Simulation summary

We ran r2SCAN shifted to the HSE06 gap on MgScVS4 in Imma and found that its theoretical blueshift of the absorption onset from the bandgap is 0.09 eV, its energy at which direct absorption first reaches 10 per micrometre is 3.09 eV, its absorption coefficient at 589 nm from direct transitions is 2.0 per μm and its limiting efficiency of a 0.5-micrometre-thick solar cell based on the direct absorption spectrum is 21.3 %. When Ge₇Si₉ in P1 is calculated with r2SCAN shifted to the HSE06 gap, the theoretical blueshift of the absorption onset from the bandgap is 1.31 eV, the energy at which direct absorption first reaches 10 per micrometre is 2.71 eV, the absorption coefficient at 589 nm from direct transitions is 0.42 per μm and the limiting efficiency of a 0.5-micrometre-thick solar cell based on the direct absorption spectrum is 8.7 %. When Na₂LaYTe₄ in P2/m is calculated with r2SCAN+rVV10 shifted to the HSE06 gap, the theoretical blueshift of the absorption onset from the bandgap is 0.79 eV, the energy at which direct absorption first reaches 10 per micrometre is 2.85 eV, the absorption coefficient at 589 nm from direct transitions is 0.016 per μm and the limiting efficiency of a 0.5-micrometre-thick solar cell based on the direct absorption spectrum is 6.5 %. When C₁₆H₈Ag₂F₆N₂O₄ in C2/c is calculated with r2SCAN+rVV10 shifted to the HSE06 gap, the theoretical blueshift of the absorption onset from the bandgap is 0.00 eV, the energy at which direct absorption first reaches 10 per micrometre is 2.83 eV, the absorption coefficient at 589 nm from direct transitions is 0.00 per μm and the limiting efficiency of a 0.5-micrometre-thick solar cell based on the direct absorption spectrum is 14.1 %.